Simulation summary

* Mo2Te3S, sheet: DFT (PBEsol) (remark: doubtful) E_vac − E_VBM 5.2 eV
* LaIr3GeSi (P63/mmc): DFT (PBEsol) mean atomic volume 17 Å³ per atom